DFT results

Crystal  Space group  System  Theory  Remark  Result
(010)-oriented Ga5Ge surface  Cmmm, no. 65  t_film = 17.9 Å  HISS  -  workfunction 4.43 eV
(010)-oriented Pd4Te surface  Fdd2, no. 43  t_film = 13.2 Å  PBEsol  -  γ_surf 0.87 J m⁻²
(10-10)-oriented La2GdO3 surface  P-3m1, no. 164  t_film = 6.1 Å  PBEsol  -  γ_surf 1.37 J m⁻²
PdSr2O4  Pbam, no. 55  -  PBEsol  -  softest optical mode frequency at q = 0 (negative if unstable) 74.91 cm-1
(100)-oriented ordered ZnSe0.2Te0.8 surface  I-4m2, no. 119  t_film = 8.5 Å  HISS  -  CBM depth below vacuum 3.21 eV
VNbC  Pnma, no. 62  -  vdW-DF3-opt2  -  density of states N(E) averaged over approximately E_F ± 0.4 eV 0.606 states/eV per atom
(110)-oriented Mn3Ta2Hf surface  P4/mmm, no. 123  t_film = 4.3 Å  HSE06  -  density of states N(E) averaged over approximately E_F ± 0.2 eV 0.481 states/eV per atom; spin polarization P close to the Fermi level -28.57 %; max. atomic spin moment m_s 3.529 Bohr magnetons
Cd3HgTe4  I-42m  Sb substituting for Te, 1 in 16  HSE06  doubtful: it includes the strain energy of another functional's geometry  substitutional energy 1.80 eV
TiRuO3  P21/m  (001) surface, 13.4 Å film  PBEsol  -  CBM depth below vacuum 4.60 eV
InAgMgCaSe4  I-4, no. 82  -  PBEsol  -  orientationally averaged effective hole mass (harmonic average) 0.578 m0; Hill-averaged shear modulus G_H 8.61 GPa; E_VRH 24.29 GPa; highest phonon frequency at q = 0 for the cell used in the calculation 275.7 cm-1; mixing energy relative to Mg2AgInSe4 and Ca2AgInSe4 in the I-42m structure -1.397 meV per atom; Poisson's ratio (Voigt–Reuss–Hill average) 0.411
SrAl2Te4  P4/nbm  (101) surface, 7.7 Å film  r2SCAN+rVV10  -  ionization potential (IP) 5.56 eV
(001)-oriented VTaSi surface  Pnma, no. 62  t_film = 7.8 Å  PBEsol  -  workfunction 4.52 eV